Computed values

A Ga atom (with a share of the trapped electrons; neighbours O at 1.84, 1.88 and 1.97 Å; nearest metal Zn at 2.52 Å; 1.47 Å from the defect) at an O vacancy (charge 0; the missing O was bonded to 1 Ga and 2 Zn; nearest metals Ga at 1.5 Å, Zn at 1.7 Å, Zn at 1.9 Å, Ga at 2.7 Å and Ga at 2.7 Å) in amorphous InGaZnO$_4$ quenched at 270 K/ps was studied in LAK on r2SCAN geometries (remark: such values missed their lab check; a learned potential made the glass; includes a lasting rearrangement of the glass; the sign means little, as η is near 1), where its ⁷¹Ga quadrupolar coupling constant C_Q equals -16.7 MHz and its quadrupolar asymmetry parameter η$_Q$ equals 0.84.